First-principles data

Task: estimate the revTPSS result for Li1 Na1 Nb1 S2 (space group P3m1).
Answer: DOS near E_F (about ±0.2 eV) 0.434 states/eV per atom

Q: What does DFT (PBEsol) give for hcp yttrium (space group P63/mmc)?
A: The DOS near E_F (about ±0.2 eV) is 1.945 states/eV per atom.

Q: What does DFT (PBEsol) give for TaVCo6 (space group P-6m2)?
A: The DOS near E_F (about ±0.2 eV) is 0.928 states/eV per atom.

Task: estimate the r²SCAN+rVV10 result for an atomically thin sheet of S1 Se1 Ti1 (uniaxial strain ε_yy = +2.4%, y in-plane and ⊥ shortest lattice vector).
Answer: DOS near E_F (about ±0.2 eV) 0.192 states/eV per atom

Task: estimate the DFT (r2SCAN) result for Si4 Ta1 Ti2 V1 (space group Pmm2).
Answer: DOS near E_F (about ±0.2 eV) 0.475 states/eV per atom

Task: estimate the DFT (PBEsol) result for Cu3 Mg1 O4 (space group P-43m) (at 16 gigapascals).
Answer: DOS near E_F (about ±0.2 eV) 1.040 states/eV per atom and largest local magnetic moment (spin contribution) 0.000 μB

Task: estimate the DFT (PBE) result for N2 Ta1 W1 (space group Pmm2).
Answer: DOS near E_F (about ±0.2 eV) 0.391 states/eV per atom

Task: estimate the BLYP result for RuIrGeSi (space group P21).
Answer: DOS near E_F (about ±0.2 eV) 0.811 states/eV per atom

Q: What does DFT (r2SCAN) give for InBi (space group Pm-3m)?
A: The DOS near E_F (about ±0.2 eV) is 0.546 states/eV per atom and the mean magnitude of the group velocity on the Fermi surface is 11.67 10⁵ m/s.

Q: What does DFT (r2SCAN) give for Ti2Nb3N5 (space group C2/m)?
A: The DOS near E_F (about ±0.2 eV) is 0.408 states/eV per atom.

Q: What does revPBE give for Be3 Sn1 (space group P-6m2)?
A: The DOS near E_F (about ±0.2 eV) is 0.455 states/eV per atom and the mean magnitude of the group velocity on the Fermi surface is 7.244 10⁵ m/s.

Task: estimate the PBE+D3(BJ) result for Cd1 Cu1 O4 Sn2 (space group Pmm2) (at 6 gigapascals).
Answer: DOS near E_F (about ±0.2 eV) 0.480 states/eV per atom